Simulation summary

The band of the antisymmetric Si-O stretch of O bonded to two Si (mixed with the Si-O stretch of OH bonded to Si; the lower in wavenumber of 2 such; one mode per cell) at the reacting site after the step O-H* + O-SiMe2(NMe2)* → (O)2SiMe2* + HNMe2 (earlier: SiMe2(NMe2)2 binds at O-H and loses NMe2 as HNMe2) on amorphous SiO2 with 4.1 OH per nm² (1.5 nm² cell) was studied in PBEsol (remark: not checked against measurements; one small patch, and a learned potential made the glass; the product may have lower forms), where its surface-normal component of the infrared intensity per cell equals 8.2 km/mol. Within PBEsol, the band of the symmetric C-H stretch of CH3 bonded to C (3 modes per cell) at the reacting site after the step Hf(NEtMe)4 → Hf(NEtMe)3* + NEtMe* on clean β-Si<sub>3</sub>N<sub>4</sub>(0001) slab (1.5 nm² cell) (remark: not checked against measurements; the product may have lower forms) is found to have a surface-normal component of the infrared intensity per cell of 38 km/mol.